Within vdW-DF-cx, C₄H₅N₃O₂ (P1, triclinic) (2 GPa) is found to have a hole conductivity effective mass (directional harmonic mean) of 1.718 mₑ.
FeRhO4 (I41md) was studied in DFT (r2SCAN), where its net spin moment equals 0.1 μ_B/atom.
Within PET-OMat-S (machine-learned potential), HfMn₂Cu (P4/mmm, tetragonal) is found to have a formation energy from the elements of 0.1 eV per atom.
C2H4Sb4 (Cc) was studied in r2SCAN+D3(BJ), where its minimum first-shell distance around Sb equals 1.724 Å and its d_max from Sb to its first coordination shell equals 3.220 Å.